Computed values

When TaSe in R-3m is calculated with r2SCAN+rVV10, the reflectance (450 nm) is 46 %, the reflectance (550 nm) is 46 %, the reflectance (633 nm) is 43 % and the reflectance (650 nm) is 44 %.
When rhombohedral CaRh6Se8 in R-3, no. 148 is calculated with r2SCAN, the reflectance (450 nm) is 44 %, the reflectance (550 nm) is 47 %, the reflectance (633 nm) is 50 % and the reflectance (650 nm) is 50 %.
When ZrIrPtIn in I-4m2 is calculated with r2SCAN, the reflectance (450 nm) is 55 %, the reflectance (550 nm) is 55 %, the reflectance (633 nm) is 55 % and the reflectance (650 nm) is 55 %.
When hexagonal Ba2CaAg6 in P6/mmm, no. 191 is calculated with r2SCAN, the reflectance (450 nm) is 56 %, the reflectance (550 nm) is 61 %, the reflectance (633 nm) is 61 % and the reflectance (650 nm) is 60 %.